Calculated properties

We ran TM on RbK2Ag3C6 (C2/m) and found that its mixing energy relative to KAgC₂ and RbAgC₂ in the P4/mmm structure is 3.356 meV per atom.